β-Ga₂O₃(010), hydroxylated, terminal OH 5.8 nm⁻², bridging OH 5.8 nm⁻², reaction O-H* + Hf(NMe2)4 → O-Hf(NMe2)3* + HNMe2 (first ligand exchange), 1.37 nm² supercell
functional: RPBE//r2SCAN+rVV10
remark: r2SCAN+rVV10 missed its lab check on barriers; a barrierless path may exist; a lower path may exist; a surface atom is also pulled from its site; other bonds change too; the path ends above the lowest product, and the step's own rise may be far lower
Ea,overall incl. desorption (largest energy increase from any state to a later one): 1.06 eV

inward transport of fluorine atoms at the (111)-oriented palladium surface, the most weakly bound atom of an adsorbed layer of 5.0 F atoms/nm² (3 per cell), with the others left on the surface, from its most stable site on the surface to that 2.15 to 4.3 Å deep
functional: rev-vdW-DF2
remark: not checked against measurements; the saddle leads to a state with a displaced host atom
energy barrier for the entire pathway, neglecting zero-point vibrational energy: 3.24 eV
zero-point energy correction to the barrier: -0.01 eV
frequency factor at 300 °C: 2.4e+12 s⁻¹

ScF₃(100) at its fivefold site, ligand transfer F* + AlCl(CH3)2 → CH3* + AlFCl(CH3), which hands CH3 to a top Sc atom (originally bonded to 5 F; already with 1 CH3 in place of as many F), 1.62 nm² supercell
functional: rev-vdW-DF2//r2SCAN+rVV10
remark: r2SCAN+rVV10 missed its lab check on barriers; a higher saddle may lie on the way; a lower path may exist; other bonds change too; the product has a lower form
Ea,overall (largest rise from any state to a later one, incl. desorption): 3.63 eV

hydroxylated (111) surface of bixbyite-type In₂O₃, bearing 3.4 bridging OH groups per square nanometre, reaction O-H* + SiH3(NiPr2) → O-SiH3* + HNiPr2 (first ligand exchange), 1.78 nm² supercell
functional: HSE06-D3(BJ)//r2SCAN+rVV10
remark: r2SCAN+rVV10 missed its lab check on barriers; a barrierless path may exist; a lower path may exist; the path ends above the lowest product, and the step's own rise may be far lower; the saddle may be that of another motion
Ea,overall incl. desorption (largest energy increase from any state to a later one): 1.32 eV

N diffusion toward the bulk at the tetragonal WSi₂(112) surface with Si termination, initial state: most stable surface site, final state: most stable subsurface site down to 2.15 Å, moving atom: the most weakly adsorbed of 4 N per cell (4.8 nm⁻²), others remain adsorbed
functional: rev-vdW-DF2
remark: not checked against measurements; the saddle leads to a state with a displaced host atom
energy barrier for the entire pathway, neglecting zero-point vibrational energy: 1.85 eV
zero-point energy correction to the barrier: -0.02 eV
frequency factor at 300 °C: 7.1e+12 s⁻¹

5-fold site of α-AlF₃(01-12), ligand transfer F* + SiBr4 → Br* + SiFBr3, which hands Br to a top Al atom (originally bonded to 5 F), 1.92 nm² supercell
functional: RPBE//r2SCAN+rVV10
remark: r2SCAN+rVV10 missed its lab check on barriers; a more strongly bound state lies off this path; the ligand ends on another atom
Ea,overall (largest rise from any state to a later one, incl. desorption): 1.24 eV

fluorinated monoclinic HfO₂(-111) surface at a F coverage of 18.3 nm⁻², ligand transfer F* + Ga(CH3)3 → CH3* + GaF(CH3)2, which hands CH3 to a top Hf atom (originally bonded to 5 F and 3 O), 1.31 nm² supercell
functional: r2SCAN+rVV10
remark: this method missed its lab check on barriers; a lower path may exist; a more strongly bound state lies off this path; the starting site has a lower form; the surface is metastable, as it has a lower form
Ea,overall (largest rise from any state to a later one, incl. desorption): 1.58 eV

LiF surface with (100) orientation, ligand transfer F* + BBr3 → Br* + BFBr2, which hands Br to a top Li atom (originally bonded to 5 F), 1.18 nm² supercell
functional: ωB97M-V//r2SCAN+rVV10
remark: r2SCAN+rVV10 missed its lab check on barriers; a lower path may exist; a more strongly bound state lies off this path; the saddle may be that of another motion
Ea,overall (largest rise from any state to a later one, incl. desorption): 0.50 eV

H/Ge(001)-(2×1), reaction SiH3(g) + H* → SiH4(g) (abstraction by a radical) at a surface Ge atom, 2.56 nm² supercell
functional: RPBE//r2SCAN+rVV10
remark: r2SCAN+rVV10 missed its lab check on barriers; no saddle was found
Ea,overall incl. desorption (largest energy increase from any state to a later one): 0.00 eV

Ru(10-10) whose terrace holds 1.1 F atoms per nm², etch step *RuF4 + *F → RuF5(g) (the Ru is an adatom, and takes F from the terrace), 0.92 nm² supercell
functional: RPBE//r2SCAN+rVV10
remark: not checked against measurements; its electronic state is in doubt; other bonds change too; r2SCAN+rVV10's magnetism here may be an artefact; the open-shell product is less sure
Ea,overall (largest rise from any state to a later one, incl. desorption): 4.40 eV

outward diffusion of F at the Si/Ti-terminated C54-TiSi2(131) surface, axes a < b < c, the most weakly bound atom of an adsorbed layer of 5.4 F atoms/nm² (4 per cell), with the others left on the surface, from its most stable site 2.15 to 4.3 Å deep to that up to 2.15 Å deep
functional: rev-vdW-DF2
remark: not checked against measurements; metastable, as a structure with a displaced host atom lies lower; the saddle leads to a state with a displaced host atom
energy barrier for the entire pathway, neglecting zero-point vibrational energy: 1.20 eV
zero-point energy correction to the barrier: -0.01 eV
frequency factor at 300 °C: 4.9e+12 s⁻¹

θ-TaN(0001), with a full layer of NH in the places of the next N, reaction N-H* + Hf(NMe2)4 → N-Hf(NMe2)3* + HNMe2 (first ligand exchange), 0.89 nm² cell
functional: rev-vdW-DF2//r2SCAN+rVV10
remark: r2SCAN+rVV10 missed its lab check on barriers; a higher saddle may lie on the way; crowded by its periodic images; includes a rearrangement after desorption; its electronic state is in doubt
Ea,overall incl. desorption (largest energy increase from any state to a later one): 0.77 eV

a-SiO₂ with 4.1 F/nm², etch step (*O)SiF3 + CF3(g) → *OCF3 + SiF3(g) (CF3• breaking the last Si-O back bond, from the O side; once the site has reacted with 1 HF), starting geometry around one Si atom: Si-F bonds of 1.56, 1.56 and 1.57 Å, Si-O bond of 1.60 Å, in a cell of 1.45 nm²
functional: rev-vdW-DF2//r2SCAN+rVV10
remark: r2SCAN+rVV10 missed its lab check on barriers; includes a rearrangement after desorption; one patch of a glass that a learned potential made; one site of one small amorphous model; semilocal DFT tends to lower or remove radicals' barriers; the surface is metastable, as it has a lower form
Ea,overall (largest rise from any state to a later one, incl. desorption): 2.09 eV

outward diffusion of H at the Si-terminated Mo3Si(110) surface, the most weakly bound atom of an adsorbed layer of 10.3 H atoms/nm² (7 per cell), with the others left on the surface, from its most stable site 2.15 to 4.3 Å deep to that up to 2.15 Å deep
functional: RPBE on rescaled rev-vdW-DF2 geometries
remark: not checked against measurements
energy barrier for the entire pathway, neglecting zero-point vibrational energy: 0.34 eV

migration of the B atom deeper into PtSi at its Si-terminated (011) surface, b < a < c, B coverage 1.3 nm⁻², from the lowest-energy adsorption site to the lowest-energy site at depth ≤ 2.37 Å
functional: r2SCAN+rVV10 on rescaled rev-vdW-DF2 geometries
remark: not checked against measurements; metastable, as a structure with a displaced host atom lies lower; a lower route may have been missed; a lower minimum on the outer side makes the barrier from there higher; the saddle leads to a state with a displaced host atom
energy barrier for the entire pathway, neglecting zero-point vibrational energy: 1.52 eV

amorphous InGaZnO4 with 6.9 OH per nm², etch step *Zn + *OH + HF(g) → *Zn-F + H2O(g) (HF turning OH into H2O, with its F going to Zn), 1.16 nm² cell
functional: RPBE//r2SCAN+rVV10
remark: not checked against measurements; a better way to the gas may need less; one patch of a glass that a learned potential made; the saddle covers only part of the step; the surface is metastable, as it has a lower form
Ea,overall (largest rise from any state to a later one, incl. desorption): 0.95 eV

inward transport of hydrogen atoms at the (100)-oriented rhodium surface, initial state: most stable surface site, final state: most stable subsurface site down to 2.15 Å, moving atom: the most weakly adsorbed of 6 H per cell (10.4 nm⁻²), others remain adsorbed
functional: BEEF-vdW on rescaled rev-vdW-DF2 geometries
remark: not checked against measurements; the saddle leads to a state with another adatom moved
energy barrier for the entire pathway, neglecting zero-point vibrational energy: 0.93 eV

outward B diffusion at the RhSi(011) surface (MnP structure, Si termination), b < a < c, 1.3 × 10¹⁴ cm⁻² B, initial state the most stable site at 2.15–4.3 Å, final state the most stable site up to 2.15 Å deep
functional: RPBE on rescaled rev-vdW-DF2 geometries
remark: not checked against measurements
energy barrier for the entire pathway, neglecting zero-point vibrational energy: 1.07 eV

outward hopping of N at the Sc termination of ScSi(010), axes c < a < b, 10.3×10¹⁴ N atoms/cm² adlayer (6 per cell), weakest-bound atom, others on the surface, most stable site 2.15–4.3 Å deep → most stable site ≤ 2.15 Å deep
functional: RPBE on rescaled rev-vdW-DF2 geometries
remark: not checked against measurements; a host atom moved far off its site
energy barrier for the entire pathway, neglecting zero-point vibrational energy: 1.17 eV

HfF₄(100) with one added HfF₄ unit, ligand transfer F* + BCl3 → Cl* + BFCl2, which hands Cl to the added Hf atom (originally bonded to 6 F), 1.52 nm² supercell
functional: r2SCAN+rVV10
remark: this method missed its lab check on barriers; a higher saddle may lie on the way; a more strongly bound state lies off this path
Ea,overall (largest rise from any state to a later one, incl. desorption): 0.61 eV

ZnF₂(110) with one added ZnF₂ unit, ligand transfer F* + BCl3 → Cl* + BFCl2, which hands Cl to the added Zn atom (originally bonded to 5 F), 1.65 nm² supercell
functional: RPBE//r2SCAN+rVV10
remark: r2SCAN+rVV10 missed its lab check on barriers; the product has a lower form
Ea,overall (largest rise from any state to a later one, incl. desorption): 0.00 eV

F diffusion into the Al/Co-terminated CoAl(110) surface, the most weakly bound atom of an adsorbed layer of 10.3 F atoms/nm² (7 per cell), with the others left on the surface, from its most stable site on the surface to that 2.15 to 4.3 Å deep
functional: RPBE on rescaled rev-vdW-DF2 geometries
remark: not checked against measurements; magnetic, but relaxed without spin; metastable, as a structure with another adatom moved lies lower; the saddle leads to a state with another adatom moved
energy barrier for the entire pathway, neglecting zero-point vibrational energy: 4.01 eV

O out-diffusion at the Si/Ti-terminated Ti₅Si₃(0001) surface, initial state: most stable site 2.15–4.3 Å deep, final state: most stable subsurface site down to 2.15 Å, moving atom: the most weakly adsorbed of 2 O per cell (4.2 nm⁻²), others remain adsorbed
functional: r2SCAN+rVV10 on rescaled rev-vdW-DF2 geometries
remark: not checked against measurements; the slab may have a lower magnetic state; run without spin, though it may be magnetic
energy barrier for the entire pathway, neglecting zero-point vibrational energy: 3.18 eV

β-Si₃N₄(0001) (NH₂: 6.0/nm², NH: 6.0/nm²), reaction N-H* + Al(NMe2)3 → N-Al(NMe2)2* + HNMe2 (first ligand exchange), cell area 1.50 nm²
functional: RPBE//r2SCAN+rVV10
remark: r2SCAN+rVV10 missed its lab check on barriers; the path ends above the lowest product, and the step's own rise may be far lower
overall ΔE‡ including the desorption step (greatest rise from any state to any that follows it): 0.86 eV

hydroxyl-terminated hexagonal La₂O₃(0001) with a surface OH density of 10.0 nm⁻², reaction O-La(iPrCp)2* + H2O → O-La(iPrCp)(OH)* + iPrCpH (co-reactant's ligand exchange; following O-H* + La(iPrCp)3 → O-La(iPrCp)2* + iPrCpH; the grafted La is bonded to one O and two OH of the surface), 1.20 nm² supercell
functional: RPBE//r2SCAN+rVV10
remark: r2SCAN+rVV10 missed its lab check on barriers; the barrier may be largely the molecule's release from another site; the path ends above the lowest product, and the step's own rise may be far lower
Ea,overall incl. desorption (largest energy increase from any state to a later one): 0.58 eV

H out-diffusion at the Mo/Si-terminated tetragonal MoSi₂(110) surface, H coverage 1.9 nm⁻², lowest-energy subsurface site (depth ≤ 2.15 Å) → lowest-energy adsorption site
functional: r2SCAN+rVV10 on rescaled rev-vdW-DF2 geometries
remark: not checked against measurements
energy barrier for the entire pathway, neglecting zero-point vibrational energy: 0.21 eV

diffusion of subsurface O toward the Ti(0001) surface, O coverage 1.9 nm⁻², lowest-energy subsurface site (depth ≤ 2.15 Å) → lowest-energy adsorption site
functional: RPBE on rescaled rev-vdW-DF2 geometries
remark: the same calculation in rev-vdW-DF2 missed its lab check; magnetic, but relaxed without spin
energy barrier for the entire pathway, neglecting zero-point vibrational energy: 0.77 eV

O out-diffusion at the Ni/Si-terminated NiSi(010) surface, lattice axes b < a < c, O coverage 10.4 nm⁻² (6 atoms per cell), most weakly bound adatom moved from its most stable site up to 2.15 Å deep to its most stable surface site, other adatoms remaining on the surface
functional: r2SCAN+rVV10 on rescaled rev-vdW-DF2 geometries
remark: not checked against measurements; a whole plane shifted sideways, so it may depend on the slab's size; metastable, as a structure with another adatom moved lies lower
energy barrier for the entire pathway, neglecting zero-point vibrational energy: 1.23 eV

hydroxylated α-Al2O3(0001), with 15.3 bridging OH per nm², reaction O-H* + As(NMe2)3 → O-As(NMe2)2* + HNMe2 (first ligand exchange), 1.37 nm² cell
functional: RPBE//r2SCAN+rVV10
remark: r2SCAN+rVV10 missed its lab check on barriers; includes a rearrangement after desorption
overall ΔE‡ including the desorption step (greatest rise from any state to any that follows it): 2.14 eV

inward transport of oxygen atoms at the (111)-oriented copper surface, initial state: most stable surface site, final state: most stable subsurface site down to 2.15 Å, moving atom: the most weakly adsorbed of 3 O per cell (5.9 nm⁻²), others remain adsorbed
functional: BEEF-vdW on rescaled rev-vdW-DF2 geometries
remark: not checked against measurements; the saddle leads to a state with another adatom moved
energy barrier for the entire pathway, neglecting zero-point vibrational energy: 1.10 eV

migration of the O atom deeper into ZrSi₂ at its Si-terminated (021) surface, axes labelled so that c < a < b, coverage 1.6 nm⁻² O, lowest-energy site on the surface to lowest-energy site ≤ 2.58 Å below it
functional: rev-vdW-DF2
remark: not checked against measurements; a lower route may have been missed
energy barrier for the entire pathway, neglecting zero-point vibrational energy: 2.73 eV
zero-point energy correction to the barrier: -0.02 eV
frequency factor at 300 °C: 7e+12 s⁻¹

outward hopping of O at the Si termination of IrSi(011), lattice axes b < a < c, O coverage 10.2 nm⁻² (8 atoms per cell), most weakly bound adatom moved from its most stable site up to 2.15 Å deep to its most stable surface site, other adatoms remaining on the surface
functional: BEEF-vdW on rescaled rev-vdW-DF2 geometries
remark: not checked against measurements; the layer reconstructs the surface, and other reconstructions may be lower; a whole plane shifted sideways, so it may depend on the slab's size; the highest saddle may be that of a move along the surface; the saddle leads to a state with a displaced host atom
energy barrier for the entire pathway, neglecting zero-point vibrational energy: 1.56 eV